Simulation summary

Calculations on CsNaIn2F6 (space group Pc) with r²SCAN yield a bulk modulus K of 37 GPa.

Calculations on CaCu2MgP2 (space group P-3m1, trigonal) with r2SCAN+rVV10 yield a bulk modulus K of 88 GPa.

Calculations on CuP (space group Pbca, orthorhombic) with r²SCAN yield a bulk modulus K of 116 GPa.

With r²SCAN, we obtain for N6TaTh2V (space group P2_1/c, monoclinic) a bulk modulus K of 249 GPa.

With r2SCAN+rVV10, we obtain for AlSb3Sr3 (space group Cmce, orthorhombic) a bulk modulus K of 39 GPa. As measured, it has a bulk modulus of 34.2 GPa (speed of sound).

With r2SCAN+rVV10, we obtain for N2Y3 (space group R-3m, rhombohedral) a bulk modulus K of 103 GPa.

With r²SCAN, we obtain for BaCu5Si3 (space group Cmcm, orthorhombic) a bulk modulus K of 102 GPa.

With r²SCAN, we obtain for Al2GdLuO6 (space group Pmn2_1, orthorhombic) a bulk modulus K of 212 GPa.